DFT results

A pair made of a Ge substitutional on Zr and a Sc substitutional on Zr in monoclinic zirconia in P21/c (charge 0, spin 1/2, about C1 symmetry, nucleus: Zr with 7 O at 2.04 to 2.32 Å, 3.68 Å from the atom with the most spin) was studied in PBEsol on HSE06 geometries (remark: a lower, rearranged state exists), where its ⁹¹Zr nuclear quadrupole coupling constant (NQCC) equals -30.0 MHz and its Voronoi atomic spin population ρ equals 0.001 electrons.
Within DD-PBE0 on HSE06 geometries, a Ta substitutional on Hf in ordered Hf0.5Zr0.5O2 in Pc (polar orthorhombic phase, Hf and Zr in alternate (001) planes, charge -1, spin 1, about C1 symmetry, nucleus: Zr with 7 O at 2.05 to 2.33 Å, 3.36 Å from the atom with the most spin) (remark: not checked against measurements) is found to have a ⁹¹Zr nuclear quadrupole coupling constant (NQCC) of 18.9 MHz.